Calculated properties

When Sc5SeS4 [Immm] is calculated with OFR2, the N(E) within ~0.2 eV of EF is 0.545 states/eV per atom.
We ran mBEEF on Nb6MoOs [Pmmm] and found that its N(E) within ~0.2 eV of EF is 0.647 states/eV per atom.